First-principles data

compound, symmetry, method, result
rhombohedral Li2TeI6, "R-3, No. 148", rVV10, hole eff. mass (directional harmonic avg.) 1.810 m_0; Voigt–Reuss–Hill shear modulus 9.19 GPa; VRH-averaged elastic modulus E 23.44 GPa; C11 35.24 GPa; C12 10.92 GPa
tetragonal BeS, "P4_2/mnm, No. 136", PET-OMat-S (machine-learned potential), "κl,avg (300 K) 67.84 W/m-K; phonon thermal conductivity κph in the plane normal to c at 300 K 53.66 W/m-K; c-axis component of the lattice thermal conductivity tensor at 300 K 96.22 W/m-K; Tr(κL)/3 at 300 K with zero isotopic mass variance 71.19 W/m-K"